We ran ωB97X-D3(BJ) on the transition state of the gas-phase protolysis Ir(CH2CHCHCH2)Cp + N2H4 → Ir(CH2CHCHCH2)(NH2NH) + CpH (singlet PES) and found that its length of the forming H–C bond is 1.40 angstrom and its Mayer bond order of the developing hydrogen–carbon bond is 0.54.
When the band of the Si-N stretch of NH2 bonded to Si (2 modes per cell) at the reacting site after the step N-H* + Mo(NtBu)2(NMe2)2 → N-Mo(NtBu)2(NMe2)* + HNMe2 on (0001) surface of β-Si3N4 bearing 6.0 NH2 and 6.0 NH per square nanometer (A_cell = 1.5 nm²) is calculated with rev-vdW-DF2 (remark: the product may have lower forms), the mean internuclear distance r of the bonds taking part in the stretch is 1.735 angstrom.
We ran r2SCAN+rVV10 on the reaction Ta(NMe2)5 → Ta(NMe2)4* + NMe2* (dissociative adsorption) on Al(111) clean surface (lateral cell area of 1.10 nm²) (remark: this method missed its lab check on barriers; a lower path may exist; the saddle may be that of another motion) and found that its energy barrier measured from the adsorbed state is 0.89 eV, its ETS − E(separated reactants) is 0.06 eV and its overall activation energy, largest rise from any state to a later one is 0.89 eV.
We ran PBEsol ΔSCF on r2SCAN geometries on As on Se's site in zinc-blende ZnSe (F-43m) (charge -1, atom: Zn with 1 As at 2.36 Å and 3 Se at 2.49 Å, 2.4 Å from the defect) (remark: such values missed their lab check, which had only other elements) and found that its ΔEB(Zn 2p) relative to the perfect crystal is -0.73 eV.
When yttrium-doped ZrO2, antipolar orthorhombic phase (Pbca), 12.5% of cation sites doped, 3.12% of oxygen sites vacant as compensation (epitaxially strained to the (111) plane of the polar phase at -2% biaxial strain, in its own lowest-energy orientation, single Zr28Y4O62 SQS) is calculated with HSE06 on r2SCAN+rVV10 geometries (remark: not checked against measurements), the computed energy band gap (counting any defect levels) is 5.3 eV.
We ran r2SCAN+rVV10 on the band of the Ir-Si stretch of Si bonded to three C and Ir (mixed with the skeletal bend at Si bonded to three C and Ir; one mode per cell) at the reacting site before the step Cl* + SiMe3* → SiMe3Cl (earlier: SiMe3Cl dissociates at its bond to Cl) on clean Ir(111) surface (A_cell = 1.0 nm²) and found that its mean internuclear distance r of the bonds taking part in the stretch is 2.411 angstrom, its axial component of the bond's Cartesian interatomic force constant is 5.5 eV/Å² and its share of the assigned vibration in the band is 52 %.
When a shorted capacitor of polar (Pca21) HfO2 (001) between Mo(110) electrodes (8 cation planes thick, bcc Mo strained to fit the film, abrupt single-domain model, polarization counted from cubic fluorite, with 1/2 N added for each outermost cation at its top interface) is calculated with LDA on r2SCAN+rVV10 geometries (remark: not checked against measurements), the difference in electron barrier height averaged over both contacts (upward minus downward polarisation) is -0.26 eV and the ΔE (Pup state minus P_down state) is -0.12 J/m^2.
When Mg on Hf's site next to Sc on Hf's site in monoclinic HfO2 (P21/c) (charge 0, spin 1/2, about C1 symmetry, nucleus: Mg with 7 O at 2.00 to 2.44 Å, part of the defect, 2.44 Å from the atom with the most spin) is calculated with r2SCAN on HSE06 geometries (remark: the isotropic part lacks core polarization), the isotropic HFCC of magnesium-25 is 0.66 MHz and the b(²⁵Mg) = (A∥ − a)/2 is -0.24 MHz.
When the C-N interstitial pair in RuAl (Pm-3m) (CsCl-type, supercell with 108 lattice sites) is calculated with r2SCAN (remark: not checked against measurements), the binding energy Eb in the most energetically favorable arrangement identified (positive values indicate attraction) is 0.000 eV.
When an N vacancy with added H near the interface of SiO2 on the polar faces of GaN (in the GaN, 5.9 Å away from interface 2 with SiO2, nitrogen face (000-1)) is calculated with r2SCAN (remark: one site in one model; a metastable level in HSE06; the passivant doesn't stay bonded at the defect; an unsure charge correction; its depth differs with its charge; the same calculation in HSE06 missed its lab check), the (+4/+3) charge transition level above the VBM of GaN is 0.15 eV.
We ran PBE0-D3(BJ)//ωB97X-D3(BJ) on the homogeneous gas reaction in which GeCl(CH3)3 and Al(CH3)3 swap ligands to yield Ge(CH3)4 and Al(CH3)2Cl (remark: not checked against measurements) and found that its ΔH_rxn at 298 K is -64.2 kJ/mol.
We ran r2SCAN on r2SCAN+rVV10 geometries on a C atom (bonded to 3 H and C; one of 2 alike) of intact adsorbed HNEt2 on clean Mo(110) surface (0.89 nm⁻² coverage) and found that its Q_Bader of C (ground state) is 0.00 e, its atoms-in-molecules (AIM) charge on C with the core vacancy present and its charge counted is -1.10 e and its adsorbate Bader electron gain in the core-hole state (overstates charge transfer) is 0.38.